crystal	theory	valence band lineup (film measured from the substrate) [eV]	conduction band lineup (film measured from the substrate) [eV]
cubic GaSb(111)A on antifluorite Li<sub>2</sub>O(111)	r²SCAN+rVV10 with HSE06 band edges	3.36	-2.69